DFT results

trigonal BiHgTeI in P3m1, trigonal was studied in r2SCAN+rVV10, where its electron density-of-states effective mass equals 0.29 m₀, its effective DOS Nc (T = 300 K) equals 4e+18 cm⁻³, its energy separation between the two lowest conduction bands equals 0.45 eV, its hole effective mass mp* equals 0.79 m₀, its density of states effective mass of holes equals 1.5 m₀ and its Nv at 300 K equals 4.8e+19 cm⁻³.
AgAuAl in Cmcm was studied in r2SCAN, where its mean net atomic charge of Ag from Bader analysis equals -0.13 e, its mean net atomic charge of Au from Bader analysis equals -1.67 e and its mean net atomic charge of Al from Bader analysis equals 1.81 e.
Ba2ZnGa2 in Immm was studied in r2SCAN, where its ε2 at 3 eV excluding the intraband (Drude) term equals 13 and its ε2 at 5 eV excluding the intraband (Drude) term equals 6.3.
Within r2SCAN shifted to the HSE06 gap, monoclinic AcSbF8 in P21/m, monoclinic is found to have a photon energy hν at the 1 per micron onset of direct absorption of 6.39 eV, a theoretical absorption edge offset above Eg of 0.22 eV, a photon energy hν at the 10 per micron onset of direct absorption of 8.63 eV, a coefficient of direct absorption for 589 nm light of 0.00 per μm and a theoretical maximum power conversion efficiency of a 0.5 μm thick solar cell from direct absorption of 0.0 %.
orthorhombic LiTl3Te2 in Ibam, orthorhombic was studied in r2SCAN+rVV10, where its ΔEf equals -0.5 eV per atom.
monoclinic Pd8AgTe2 in C2/m, monoclinic was studied in r2SCAN, where its ε2 at 3 eV excluding the intraband (Drude) term equals 11 and its ε2 at 5 eV excluding the intraband (Drude) term equals 4.9.
triclinic Pt7Cu4 in P1, triclinic was studied in r2SCAN, where its ρλ product along the least favorable axis equals 20.5 ×10⁻¹⁶ Ω m².
ZrTi2 in Cmcm was studied in r2SCAN, where its hyperbolic window width equals 0.00 eV and its absorptive part ε2 of the interband dielectric function averaged from 800 to 2500 nm equals 48.
tetragonal AgAlGeS4 in I-4, tetragonal was studied in r2SCAN, where its theoretical direct band gap deformation potential ∂Eg,dir/∂ln V equals 0.66 eV and its inverse volume compressibility equals 40.0 GPa.
hexagonal Ba6Y2Ti4O17 in P63/mmc, hexagonal was studied in r2SCAN, where its B/G equals 2.00, its longitudinal acoustic velocity equals 5.90 km s⁻¹, its transverse wave speed cT equals 3.23 km s⁻¹, its average sound speed v_avg equals 3.61 km s⁻¹, its θ_Debye equals 429 K and its glass limit of κ_lat equals 1.1 W m-1 K-1.
Within r2SCAN+rVV10, KBaLaBr6 in P-31c is found to have an energy separation between the two highest valence bands of 0.00 eV.
Within r2SCAN+rVV10, Ba6S5F in C2/m is found to have a luminous transmittance of a 10 nm thick film of 97 %, a hyperbolic window width of 0.00 eV and an absorptive part ε2 of the interband dielectric function averaged from 800 to 2500 nm of 0.29.